r2SCAN gives monoclinic Ag₃Al₅ (Cm) a volume of 16.3 A^3/atom.
PET-OMAD-S (machine-learned potential) gives monoclinic Ba₂MgAgAl₄ (C2/m) a volume of 27.3 A^3/atom.